[PET-OMAD-S (machine-learned potential)] SrRuSb₂(1 0 0) (space group P4/nmm, tetragonal), 10.9 Å slab: surface energy = 0.98 J m-2
[HSE] RbNaSe(1 0 0) (space group P4/nmm, tetragonal), 7.2 Å slab: surface energy = 0.36 J m-2